First-principles data

bismuth selenoiodide (space group Pnma), (010) surface, 4.2 Å thick layer by LDA → ionization potential (IP) 6.2 eV [expt.: BiSeI (Pnma): ionisation energy = 6.3 eV (approximate; BiOI contamination observed on sample surface)]
CrAgSSe (space group R3m) by GGA-PBE → a-axis length 3.652 Å, cell parameter along the c axis 20.72 Å
PbSnF4 (space group P4/mmm) by MS2 → volume 16 Å3/atom
FeAgAs (space group P4/nmm), (001) surface, 6.1 Å thick layer by LDA (remark: doubtful) → DOS near E_F (about ±0.2 eV) 0.528 states/eV per atom
monoclinic gallium(III) selenide, (010) surface, 17.5 Å thick layer by GGA-PBEsol → mean NN distance 2.386 Å, separation of the film's two opposite outermost atomic planes 15.96 Å, closest atom–atom distance 2.323 Å
KNa3In2Al2 (space group P-4m2), Sn substituting for In (site 2 of 2), 1 in 8 by PBE+D3 → DOS near E_F (about ±0.4 eV) 0.240 states/eV per atom
matlockite-type PbFBr, (100) surface, 8.3 Å thick layer by GGA-PBEsol → surface energy per unit area 0.2 J m⁻²
Cs2GeCS (space group P-6m2) by GGA-PBEsol → volume 26 Å3/atom